With DFT (r2SCAN), we obtain for Cl interstitial migration in niobium trialuminide [#139] (highest TS for 2D diffusion in the (001) plane, Cl coordination: 3 Al + 1 Nb) a ħω of Cl (softer of two modes perpendicular to the path, fixed host) of 31 meV and a ħω of Cl (stiffer of two modes perpendicular to the path, fixed host) of 55 meV.